Computed values

Crystal & Space group & Case & Functional & Remark & Isotropic part of the ¹⁷O hyperfine tensor [MHz] & Anisotropic ¹⁷O hyperfine coupling constant b (A∥ = a + 2b) [MHz] & ¹⁷O C_Q [MHz] & EFG asymmetry parameter η & net spin within the atom's Voronoi cell [electrons] & Local s-channel spin population (PAW-sphere projection) [electrons] \\
\hline
HfO2 & Pca21 & C on O's site next to Si on Hf's site, charge +1, spin 1/2, on the O site with 4 Hf at a mean 2.18 Å, about C1 symmetry, nucleus: O with 1 C at 1.43 Å and 3 Hf at 2.13 to 2.36 Å, 1.43 Å from the atom with the most spin & HSE06 & the electron may be partly the host's own & -8.73 & -14.9 & -7.46 & 0.08 & 0.087 & 0.001 \\